DFT results

| Compound | Space group | System | Method | Remark | Result |
|---|---|---|---|---|---|
| zinc-blende SiGe | F4̄3m, No. 216 | pair made of H at an interstitial site and C replacing Si, an ordered alloy, charge 0, C3v symmetry, local vibrational mode: the highest of 4, mainly a stretch of C-H | DFT (r2SCAN) | - | v = 0 → 1 transition wavenumber in this mode's one-dimensional anharmonic potential 2418 1/cm; first overtone ν02 (anharmonic) 4455 1/cm; anharmonic fundamental wavenumber with deuterium substituted for hydrogen 1840 1/cm; frequency ratio r = ω_H/ωD including anharmonicity 1.315; relative anharmonic correction to the harmonic frequency -10.9 % |
| a parallel bilayer of GaS midway between AbbA BccB and AbbA CaaC stacking | - | under a vertical pressure of 1 GPa, sites lettered from the bottom, anions in capitals | r²SCAN+rVV10 | not checked against measurements | relative energy (enthalpy) with respect to AbbA BccB stacking 20.61 meV per unit cell; distance from the top atomic plane of the lower layer to the bottom atomic plane of the upper layer 3.133 Å |
| Si | Fd3̄m, No. 227 | Au interstitial at the Lomer dislocation, Burgers vector 1/2⟨110⟩, line along ⟨110⟩, glide plane (001), core structure: 5/7 ring, one defect per 15.4 Å of line | HSE06 on r²SCAN geometries | the same calculation in r2SCAN missed its lab check; the crystal between the cell's cores is strongly sheared | Eb to the dislocation (Eb > 0 attractive), EF − E_VBM = 0.23 eV 1.82 eV; Eb to the dislocation (Eb > 0 attractive), EF − E_VBM = 0.93 eV 2.43 eV |
| amorphous InGaO_x (In/Ga = 1/5) | - | O atom (bonded to 3 Ga; 3.43 Å from the defect) at interstitial H (charge -1; as a hydroxyl; nearest metals Ga at 2.6 Å, In at 2.7 Å, Ga at 2.8 Å, Ga at 3.1 Å and Ga at 3.2 Å) | LAK on r²SCAN geometries | such values missed their lab check; a learned potential made the glass; metals trap two of the electrons, and in HSE06 such forms are almost never as stable as charge +1; includes a lasting rearrangement of the glass | electric quadrupole coupling constant C_Q of the O-17 nucleus 5.94 MHz |
| Co(CH₂CHCH₂)(CO)₃* dissociation to Co(CH₂CHCH₂)(CO)₂* and CO* on the Si-terminated CoSi₂(111) surface at a precoverage of 8.1 H nm⁻² | - | cell cross-section 1.49 nm^2 | r²SCAN+rVV10//rev-vdW-DF2 | the same calculation in rev-vdW-DF2 missed its lab check on clean surfaces' barriers; the layer has a lower arrangement that the search missed; any barrier to entering the layer is left out | TS energy vs. gas-phase reactant -0.95 eV |
| β-Si₃N₄(0001) surface with 6.0 OH groups and 6.0 NH groups per nm² | - | etch step (*N)2(*NH)Si(OH) + HF(g) + NH3(g) → (*N)2SiF(OH)···*NH2 + NH3(g) (HF adding across the Si-N back bond (to *NH), with NH3 as the proton's relay), supercell cross-section 1.50 nm² | RPBE//r²SCAN+rVV10 | r2SCAN+rVV10 missed its lab check on barriers; a higher saddle may lie on the way; a lower path may exist; the saddle covers only a later part of the step; the saddle covers only part of the step; the surface is metastable, as it has a lower form | Ea,rev (from an intermediate) 0.94 eV |
| B-Nb₂O₅ | - | B replacing Nb, under the most favourable growth conditions for the dopant, Δμ_B = -5.01 eV and Δμ_Nb = -7.36 eV relative to the elemental phases | r²SCAN with HSE06 band edges | not checked against measurements | formation energy at the VBM for charge state +3 -0.67 eV; formation energy at the VBM for charge state +2 0.34 eV; formation energy at the VBM for charge state +1 2.07 eV; formation energy at the VBM for charge state 0 4.13 eV; formation energy at the VBM for charge state -2 7.16 eV; formation energy for EF in the middle of the band gap 3.10 eV |
| a shorted capacitor of wurtzite Al0.67Sc0.33N (0001) between Ti-ended TiN(111) electrodes | - | 8 cation planes thick, ordered alloy with zigzag chains of the rarer cation, rock-salt TiN strained to fit the film, abrupt single-domain model, with Sc in place of all the outermost cations at its top interface, at the bottom electrode | TASK on r²SCAN+rVV10 geometries | the same calculation in r2SCAN+rVV10 missed its lab check; the electrode is strained by up to 5.6%; carriers spilled into the film in r2SCAN+rVV10, so barriers and fields reflect a pinned band edge, not the interface; includes any change in the interface's bonding | switching-induced shift of the electron injection barrier (P away from minus toward the electrode) -1.38 eV |
| OCH₃-functionalized α-cristobalite SiO₂(101) (4.9 groups/nm²) | - | surface O atom (bonded to C and Si, and to Al of the adsorbate; 0.9 Å below the adsorbate-free surface's top heavy atom) beside reacted AlMe2Cl (split into CH3AlCl (on O) and C2H6 (with CH3 from the slab, with no bond to the surface)), surface coverage 0.61 nm⁻² | HSE06 ΔSCF on r²SCAN+rVV10 geometries | its lab check passed, but had no case like this; other products may be lower | O 1s binding energy (referenced to the vacuum level of the adsorbate-free surface, calibrated to one measured line) 538.44 eV; ΔBE(O 1s) vs. the substrate peak 1.65 eV |
| Ru₂Al₃ | I4/mmm, No. 139 | K diffusion via vacancies, substitutional on the Ru site, paired with V_Ru | DFT (r2SCAN) | not checked against measurements; may not be converged with the cell's size | solute–vacancy binding enthalpy at 0 K (positive when the pair is bound) 2.06 eV |
| corundum (Al₂O₃) | - | S replacing O, charge state +4, S relaxed off-center, resembling an interstitial–vacancy pair | DFT (PBEsol) | - | interatomic distance from S to its 2nd nearest Al among the neighbours of S and of its original site 2.39 Å; spring constant for stretching between sulfur and the 2nd closest aluminum atom adjacent to it or to its initial position 5.7 eV/Å²; 3rd shortest S–Al distance, counting neighbors of S and of its unrelaxed position 2.91 Å; k_stretch(S–Al) for the 3rd closest Al to S among those adjacent to it or to its initial site 1.4 eV/Å²; sulfur–aluminum separation for the 4th closest Al in the combined coordination environment of S and its unrelaxed site 3.27 Å; S–Al bond-stretching force constant (4th closest Al atom among the neighbours of S and of its original site) 1.0 eV/Å² |
| tetragonal (P42/nmc) HfO2 with Al on 12.5% of the cation sites and compensating vacancies on 3.12% of the O sites | - | clamped to the polar phase's (111) plane at 0% biaxial strain, in its own lowest orientation, one quasi-random Hf28Al4O62 cell | DFT (LDA) | the same calculation in r2SCAN+rVV10 missed its lab check; a more distorted form of the stress-free polar phase is lower; the tetragonal cell is distorted, and is tetragonal only on average | film energy relative to the polar orthorhombic phase (Pca2_1) film -53.8 meV per formula unit |
| m-HfO₂ | - | pair made of Cu at an interstitial site and Zr replacing Hf, charge 0, spin 1/2, about C1 symmetry, nucleus: Hf with 7 O at 2.04 to 2.25 Å, 3.41 Å from the atom with the most spin | PBEsol on HSE06 geometries | hardly checked against measurements for such a metal; this charge is never the stable one; the isotropic part lacks core polarization | ¹⁷⁷Hf isotropic hyperfine parameter a_iso 21.6 MHz; axial part (A∥ − A_iso)/2 of the ¹⁷⁷Hf hyperfine tensor -0.69 MHz |
| shorted capacitor of monoclinic (P21/c) Hf0.5Zr0.5O2 (001) between Ni(001) electrodes | - | 8 cation planes thick, ordered alloy, clamped to the polar phase's lattice, twofold axis a along the polar phase's long axis, fcc Ni strained to fit the film, abrupt single-domain model, at the wider of its two interfaces | r²SCAN+rVV10 | not checked against measurements | areal density of O(film)–Ni(electrode) contacts 11.4 per nm²; minimum d(O–Ni) across the interface (film O, electrode Ni) 1.93 Å; avg. contact length, film O to electrode Ni 1.97 Å; areal density of Hf(film)–Ni(electrode) contacts 17.0 per nm²; minimum d(Hf–Ni) across the interface (film Hf, electrode Ni) 2.60 Å; avg. contact length, film Hf to electrode Ni 3.16 Å |
| In-site-doped InGaZnO₄ (R3m, Ti/(Ti + In) = 4 at.%, N_Ti = 4.9×10²⁰ cm⁻³) | - | crystal with separate Ga and Zn layers, neutral dopants in a periodic supercell, undoped r2SCAN lattice parameters, without SOC | LAK on r²SCAN geometries | the same calculation in HSE06 missed its lab check | conductivity effective mass along c (pristine host, rigid-band model, same electron density) 0.361 m_0; rigid-band optical mass m*_opt perpendicular to c of the undoped crystal at matched electron density 0.358 m_0 |
| Cl_O in a-InGaZnO₄ | - | parent site O, CN = 3: Ga (1.86 Å), Zn (1.97 Å), In (2.21 Å) | DD-PBE0 | a learned potential made the glass; not checked against measurements; one site in one model; one of its charges may have a lower form; includes a lasting rearrangement of the glass | charge-state transition level (+/−) under the CBM -0.47 eV |
| reaction chd* → cyclo[CH2CHCHCHCHCH]* + H* on Ru(0001) precovered with 2.5 acac per nm² | - | 1.59 nm² cell, acac: acetylacetonate, chd: 1,3-cyclohexadiene | rev-vdW-DF2 | this method missed its lab check on clean surfaces' barriers; the clean surface's cell may differ in width | ETS(covered) − ETS(clean), both relative to the gas phase 1.10 eV |
| alpha-GaN | - | pair made of F at an interstitial site and Ge replacing Ga, charge 0, Cs symmetry, local vibrational mode: the 2nd highest of 8 found about its light atoms | DFT (r2SCAN) | further local modes may be missing | modal KE fraction (N neighbour, 2.28 Å from defect F) 0.38; modal KE fraction (N neighbour, 2.30 Å from defect F) 0.26; modal KE fraction (N neighbour, 2.31 Å from defect F) 0.14; fractional contribution of the defect's fluorine atom to the kinetic energy of the mode 0.12; modal KE fraction (N neighbour, 2.43 Å from defect F) 0.02 |
| C | Fd3̄m, No. 227 | substitutional Na dopant, total magnetic moment 3 μB for q = 0 and 2 μB for q = -1 | DFT (r2SCAN) | the spin is unsure | generalised configuration coordinate offset ΔQ between the 0 and -1 charge states 0.83 amu^½ Å; largest atomic displacement between the 0 and -1 charge states 0.15 Å |
| InAlP₂:Te (space group P-4m2) with Te substituting 6.25% of P, [Te_P] = 1.4×10²¹ cm⁻³ | - | atomically ordered alloy, neutral dopants on a regular lattice, r2SCAN cell of the dopant-free crystal, SOC off | DFT (r2SCAN) | not checked against measurements | impurity potential seen by electrons 0.14 eV from EC at a crystal momentum transfer of 1.11 Å⁻¹ (rms matrix element × V_cell) 92 eV Å³ |
| amorphous In-Ga-Zn oxide (In:Ga:Zn = 4:1:1) | - | In atom (bonded to 5 O; to 6 O without the defect; 2.18 Å from the defect) at an O vacancy with one H 2.9 Å away (charge -1; as H on metal; the missing O was bonded to 3 In and 1 Zn; the metals nearest to the vacant site are In at 1.9 Å, In at 2.1 Å, Zn at 2.2 Å, In at 2.2 Å and In at 3.6 Å) | HSE06 on r²SCAN geometries | such values missed their lab check, which had only other elements; a learned potential made the glass; it may ionize in a larger cell; metals trap two of the electrons, and in HSE06 such forms are almost never as stable as charge +1 | nuclear quadrupole interaction constant C_Q(¹¹⁵In) 206 MHz |
| 4H-SiC | P63mc | vanadium (V, which isn't a vacancy) on Si's site next to interstitial H, 4H polytype, charge 0, spin 1, on the quasi-cubic site of Si, about Cs symmetry, nucleus: C with 3 Si at 1.84 Å and 1 V at 1.97 Å, 1.97 Å from the atom with the most spin, mean of 2 alike | r²SCAN on HSE06 geometries | - | net spin within the atom's Voronoi cell -0.002 electrons |
| ZrC | Fm3̄m, No. 225 | K in solid solution, rich limits from the elemental reference phases or the onset of spontaneous vacancy formation, neglecting secondary compound phases | PBEsol on r²SCAN geometries | the same calculation in r2SCAN missed its lab check; this route is in doubt | equilibrium Ea for Zr-vacancy-assisted diffusion from the ground-state site, Zr-rich 7.94 eV; C-rich equilibrium activation enthalpy of diffusion via V_Zr, with its most stable site as the zero of energy 6.97 eV |
| MgCl₂(101̄4) surface | - | ligand transfer Cl* + Htfac → tfac* + HCl (tfac = trifluoroacetylacetonate), which hands tfac to a top Mg atom (originally bonded to 5 Cl), 1.56 nm^2 surface supercell | r²SCAN+rVV10 | the saddle may be that of another motion | qTS(Cl) of the reacting atom (Bader) -0.33 e; qTS(H) of the reacting atom (Bader) 0.34 e; qTS(O) of the reacting atom (Bader) -1.32 e |